Calculated properties

Al_W substitutional defect at the (114) symmetric [1-10]-tilt grain boundary in C11b WSi2, on the most open W site of the GB, 1 solute/0.82 nm²
functional: r2SCAN
remark: not checked against measurements
E_seg vs. substitutional solute in bulk WSi2 (E_seg < 0: segregation favored): -1.27 eV

Al substituting for Si at the tetragonal WSi2(110)/Ti-terminated TiN(111) coincidence interface, areal solute density 1/0.71 nm⁻², commensurate 4:9 surface cells, θ = 0.2°, ε(TiN) = 1.2%, 0.4%
functional: r2SCAN
remark: not checked against measurements; an idealized interface, with no sites tried inside the TiN
lowest segregation energy, referenced to a substitutional site in bulk WSi2 (negative values favour segregation): 0.12 eV